{"formula": "Cd₄S₃Cl₂ (001) surface", "sg": "I4̄m2, tetragonal", "xc": "r2SCAN+rVV10", "surface formation energy [J m-2]": 0.1}
{"formula": "Ga₅Gd₃O₁₂ garnet (100) surface", "xc": "DFT-r2SCAN", "remark": "may be polar", "surface formation energy [J m-2]": 1.9}